With TM, we obtain for intermetallic Au5Ag in P-62m an electronic density of states near the Fermi level (within about 0.2 eV) of 0.296 states/eV per atom.
Calculations on intermetallic Ca2NiCd3Ga4 in P-4m2 with HSE06 hybrid DFT yield a computed E_g of 0.0 eV.
With GLLB-SC, we obtain for C5N4 in R3c a computed E_g of 9.0 eV.
With DFT (PBEsol), we obtain for Al4In2P5Sb in P3m1 (+0.5% biaxial strain in the (10-10) plane) a mean atomic volume of 24 Å³/atom.
With rVV10, we obtain for WVNbTaTe8 in Cm (+4.5% biaxial strain in the (100) plane, other dimensions held) a computed E_g of 0.0 eV.
Calculations on Ti2RuSi2 (titanium ruthenium silicide) in P4/mbm (-2.4% uniaxial strain along [100]) with DFT (PBEsol) yield a mean atomic volume of 14 Å³/atom.
With PET-OMAD-S (machine-learned potential), we obtain for Cu2HfP2 (copper hafnium phosphide) in P-3m1 a mean atomic volume of 15 Å³/atom.
With r2SCAN meta-GGA, we obtain for Zr3HfSb2As2 in P3m1 a mean atomic volume of 22 Å³/atom.